DFT results

crystal	space group	system	functional	result
LaAg2Ga2	I4/mmm	-	WC	density of states within about 0.2 eV of the Fermi level 0.563 states/eV per atom
Co2NiSn	P4/mmm	-	GAM	density of states within about 0.2 eV of the Fermi level 1.692 states/eV per atom; mean Fermi velocity 1.829 10⁵ m/s; spin polarisation near the Fermi level -70.92 %; shear modulus (Hill average) 52.71 GPa; Young's modulus (Hill average) 139.9 GPa; elastic constant C11 172.5 GPa
TiCoGe	P-62m	under an applied pressure of 2.5 GPa	DFT-r2SCAN	density of states within about 0.2 eV of the Fermi level 0.586 states/eV per atom; spin polarisation near the Fermi level 13.13 %; largest spin moment on one atom 0.605 μB
Ti5MoCo4	P4/mmm	-	DFT-r2SCAN	density of states within about 0.2 eV of the Fermi level 0.987 states/eV per atom
Cs2RuCl5Br	I4mm	ε_[100] = -1.5%, uniaxial	DFT-PBEsol	density of states within about 0.2 eV of the Fermi level 0.726 states/eV per atom; spin polarisation near the Fermi level -99.99 %; largest spin moment on one atom 1.215 μB; energy relative to the unstrained cell 0.361 meV/atom; uniaxial stress, positive in tension -0.287 GPa
NbMo2Se2Te4	P3m1	-	HSE12s	density of states within about 0.2 eV of the Fermi level 0.413 states/eV per atom
NiZn2Al	P6_3/mmc	-	DFT-PBEsol	density of states within about 0.2 eV of the Fermi level 0.256 states/eV per atom
MnFe4Co4Ni	P4mm	ε_[110] = -1.5%, uniaxial	GAM	density of states within about 0.2 eV of the Fermi level 0.988 states/eV per atom; spin polarisation near the Fermi level -61.22 %; largest spin moment on one atom 3.024 μB
RhCu2Al4	Cmmm	+2% (001) biaxial strain	MS-PBEl	density of states within about 0.2 eV of the Fermi level 0.238 states/eV per atom
Ba2WAgO6	C2/m	-	DFT-r2SCAN	density of states within about 0.2 eV of the Fermi level 0.228 states/eV per atom
Pd2Ni3In2	C2/m	-	HSEsol	density of states within about 0.2 eV of the Fermi level 0.376 states/eV per atom
La4Zn3Cu	Pmm2	-	DFT-r2SCAN	density of states within about 0.2 eV of the Fermi level 1.046 states/eV per atom